Calculated properties

| compound | symmetry | system | functional | result | measured |
|---|---|---|---|---|---|
| Tb2CuGe3 | Fmmm, no. 69 | - | r2SCAN meta-GGA | mass per unit volume 8.35 g/cc; formation energy ΔEcp relative to the most competing phases 12 meV/atom; density of states at the Fermi level 0.25 per eV per atom | - |
| Bi16Mg7InO48 | Fmmm, no. 69 | - | r2SCAN meta-GGA | mass per unit volume 7.87 g/cc; formation energy ΔEcp relative to the most competing phases 13 meV/atom; crystal binding energy relative to isolated atoms 3.97 eV/atom; density of states at the Fermi level 0.03 per eV per atom | - |
| Cu2CdGeTe2Se2 | C2, no. 5 | - | r²SCAN+rVV10 | mass per unit volume 5.93 g/cc; formation energy ΔEcp relative to the most competing phases 21 meV/atom; crystal binding energy relative to isolated atoms 3.30 eV/atom | - |
| RbBa2Bi3O9 | P-3m1, no. 164 | - | r2SCAN meta-GGA | mass per unit volume 7.78 g/cc; formation energy ΔEcp relative to the most competing phases -5 meV/atom; crystal binding energy relative to isolated atoms 4.25 eV/atom; density of states at the Fermi level 0.09 per eV per atom | - |
| wolframite-type MgWO4 | P2/c, no. 13 | - | r2SCAN meta-GGA | mass per unit volume 6.89 g/cc; formation energy ΔEcp relative to the most competing phases -99 meV/atom; crystal binding energy relative to isolated atoms 6.16 eV/atom | density 6841 kg/m³ |
| ordered CuGa0.5Al0.5SeS | C2, no. 5 | - | r²SCAN+rVV10 | mass per unit volume 4.67 g/cc; formation energy ΔEcp relative to the most competing phases 29 meV/atom; crystal binding energy relative to isolated atoms 4.06 eV/atom | - |
| Li8Ta7MoO24 | Cm, no. 8 | - | r2SCAN meta-GGA | mass per unit volume 7.32 g/cc; formation energy ΔEcp relative to the most competing phases 124 meV/atom; crystal binding energy relative to isolated atoms 6.29 eV/atom | - |
| ordered AgInTe0.5S1.5 | C2, no. 5 | - | r2SCAN meta-GGA | mass per unit volume 5.22 g/cc; formation energy ΔEcp relative to the most competing phases 20 meV/atom; crystal binding energy relative to isolated atoms 3.21 eV/atom | - |
| MnSbS3 | C2/m, no. 12 | - | r²SCAN+rVV10 | mass per unit volume 4.16 g/cc; formation energy ΔEcp relative to the most competing phases 204 meV/atom; crystal binding energy relative to isolated atoms 3.51 eV/atom | - |
| PuScB4 | P6/mmm | - | r2SCAN meta-GGA | mass per unit volume 8.49 g/cc; formation energy ΔEcp relative to the most competing phases 5 meV/atom; crystal binding energy relative to isolated atoms 6.04 eV/atom; density of states at the Fermi level 0.22 per eV per atom | - |
| Sc3AsTe3 | I4132 | - | r2SCAN meta-GGA | mass per unit volume 5.22 g/cc; formation energy ΔEcp relative to the most competing phases 22 meV/atom; crystal binding energy relative to isolated atoms 4.57 eV/atom; density of states at the Fermi level 0.05 per eV per atom | - |
| Sc5GaTe4 | I4/m, no. 87 | - | r²SCAN+rVV10 | mass per unit volume 5.46 g/cc; formation energy ΔEcp relative to the most competing phases 34 meV/atom; crystal binding energy relative to isolated atoms 4.62 eV/atom; density of states at the Fermi level 0.44 per eV per atom | - |
| Y8N | P-3m1, no. 164 | treated as non-magnetic | r2SCAN meta-GGA | mass per unit volume 4.51 g/cc; crystal binding energy relative to isolated atoms 4.53 eV/atom; density of states at the Fermi level 1.827 per eV per atom | - |
| La17Sc6MoO36 | P1, no. 1 | - | HSE06 hybrid DFT | mass per unit volume 5.67 g/cc; formation energy ΔEcp relative to the most competing phases 67 meV/atom | - |
| Sc3RuC4 | Immm, no. 71 | - | r2SCAN meta-GGA | mass per unit volume 5.13 g/cc; formation energy ΔEcp relative to the most competing phases -93 meV/atom; crystal binding energy relative to isolated atoms 6.69 eV/atom; density of states at the Fermi level 0.33 per eV per atom | - |
| B2 YMg | Pm-3m | no spin | r2SCAN meta-GGA | mass per unit volume 3.39 g/cc; crystal binding energy relative to isolated atoms 3.03 eV/atom; density of states at the Fermi level 1.198 per eV per atom | - |